Calculated properties

## Cu2GaO4Sc (space group C2/m, monoclinic)
mBJ results
remark: doubtful
harmonic mean of the directional hole effective masses: 4.359 m0

## B4N3P (space group Cm, monoclinic), +3.6% [010]/[100] shear strain
GFN1-xTB (tight binding) results
theoretical bandgap: 3.33 eV

## Cs2SiTe4 (space group P-1)
DFT-PBEsol results
formation energy from the elements: -0.59 eV/atom

## Re3Mn3In2C2 (space group P-4m2)
DFT-PBEsol results
remark: not the ground state
formation energy from the elements: 0.19 eV/atom

## WC-type CTa
DFT (r2SCAN) results
lowest optical-branch frequency at the BZ center (negative for an imaginary mode): 484.8 cm^-1

## Cd3Pd (space group Pm-3m, cubic)
DFT-PBEsol results
formation energy from the elements: -0.23 eV/atom

## O5V2 (space group I4/mmm, tetragonal), under 4 GPa
DFT-PBE results
mean density of states in a window of roughly ±0.2 eV centred on EF: 0.296 states/eV per atom

## HfMoN2 (space group P-3m1, trigonal), (10-10) biaxial strain, ε = -3%
revTPSS results
mean density of states in a window of roughly ±0.2 eV centred on EF: 0.306 states/eV per atom

## rutile O2Ti (space group P42/mnm, tetragonal)
DFT (LDA) results
theoretical bandgap: 1.81 eV
lab value: band gap = 3.0 eV (rutile, direct)

## O3-NaO2Rh (space group R-3m, rhombohedral), (0001) biaxial strain, ε = -3%
DFT-PBEsol results
energy difference ΔE with respect to the unstrained lattice: 19.33 meV per atom
half-trace of the in-plane stress tensor (compression negative): -9.471 GPa

## Ge2N4Si (space group Fd-3m, cubic)
MACE-MPA-0 (machine-learned potential) results
bulk modulus B: 230 GPa

## Li8S3O (space group Pm-3m)
RPBE results
average electron effective mass: 0.47 m0